At the DFT-r2SCAN level, Sc2AuGa in #123 shows a shear modulus of 39.5 GPa, a Young's modulus of 104 GPa, a Poisson ratio of 0.32, a density of 7.74 g/cm³, a hydrostatic bulk modulus of 97.3 GPa and a universal anisotropy index of 1.4.
At the r²SCAN+rVV10 shifted to the HSE06 gap level, C24H18CuN2O8 in #2 shows a refractive index at 589 nm (at 18° from a) of 1.55, a refractive index at 589 nm (at 35° from b) of 1.96 and a refractive index at 589 nm (at 32° from c) of 2.01.
According to DFT-r2SCAN, Zr4ReZn3 in #123 has a states at the Fermi level of 0.40 per eV per atom.
At the r²SCAN+rVV10 level, Rb2NaNp3S8 in #7 shows a volume of 30.9 Å³/atom.